hydrogen interstitial (H_i) in a-In-Sn-Zn-O with In:Sn:Zn = 3:1:2, sample size 18 (sites that can act as electron traps), Fermi level at E_C by DD-PBE0 (remark: a learned potential made the glass; not checked against measurements) -> share of sites whose stable charge is +1 100 %
single hydrogen atom at an oxygen vacancy site in amorphous In-Ga-Sn oxide, cation ratio In:Ga:Sn = 1:1:1, sample size 6 (sites that can act as electron traps), Fermi level at E_C by HSE06 (relaxed in HSE06) (remark: a learned potential made the glass; not checked against measurements) -> share of sites whose stable charge is +1 100 %
interstitial H in amorphous In-Ta oxide (In:Ta = 5:1), 7 sampled sites that can trap electrons, Fermi level at the conduction band minimum by HSE06 (relaxed in HSE06) (remark: a learned potential made the glass; not checked against measurements; single trapped electrons weren't searched, and may be lower in hybrids) -> share of sites whose stable charge is +1 100 %
single hydrogen atom at an oxygen vacancy site in amorphous In-Sn-Zn oxide, cation ratio In:Sn:Zn = 4:1:1, sample size 11 (sites that can act as electron traps), Fermi level at E_C by HSE (remark: a learned potential made the glass; not checked against measurements) -> share of sites whose stable charge is +1 100 %